[SevenNet-l3i5 (machine-learned potential)] PtAg2Cu3 (P2/m): arithmetic mean of the Voigt and Reuss shear moduli = 41.06 GPa, Hill Young's modulus EH = 112.5 GPa, Poisson's ratio (Voigt–Reuss–Hill average) = 0.371, longitudinal sound speed in the polycrystalline material = 4.174 km s⁻¹, polycrystalline transverse sound velocity = 1.893 km s⁻¹, Debye temperature ΘD from the average sound velocity = 260.4 K
[PBEsol] GaAl2B2N5 (R3m), -0.75% biaxial strain in the (0001) plane: lattice strain Δd/d0 of the (0001) planes = 0.250 %
[PBEsol] Zn4Hg3S6Se (R3m), at 1 GPa: lowest ω_opt(Γ) (< 0 if imaginary) = 12.45 cm-1
[PBEsol] Ba2SrCaTe4 (I4/mmm): bulk modulus B = 35 GPa
[r2SCAN] rock-salt HfN (Fm-3m), -2.4% uniaxial strain along [111]: mean density of states in a window of roughly ±0.2 eV centred on EF = 0.285 states/eV per atom, avg. Fermi velocity vF = 11.26 10⁵ m/s, E_strained − E_unstrained = 7.462 meV/atom, σ (uniaxial, tension positive) = -8.499 GPa
[TM] BaTi2N3 (Immm), on the lattice of CaTi2N3: calculated bandgap = 0.00 eV
[r2SCAN] ZrB (Cmcm): formation energy from the elements = -0.74 eV per atom
[r2SCAN+D3(BJ)-ATM] CsCd2GaSe4 (I-42m) (remark: doubtful): average ε∞ = 7.013, n∞ (orientational average) = 2.648
[r2SCAN+D4] Cd3Zn4Se7 (R3m), -1% biaxial strain in the (0001) plane: volume per atom = 24.6 Å³/atom
[r2SCAN] SrAl2HfO6 (R3): lowest ω_opt(Γ) (< 0 if imaginary) = 152.9 cm-1
[r2SCAN+D3(BJ)] BiSb3STe5 (Pm), +2.4% uniaxial strain along [001], other dimensions held: mean nearest-neighbour distance = 2.912 Å, shortest center-to-vertex distance in the Bi coordination polyhedron = 2.951 Å, first-shell Bi bond distance (max.) = 3.155 Å
[r2SCAN] Au2Cu2In (C2/m): resistivity ρ at 300 K = 7.9 μΩ-cm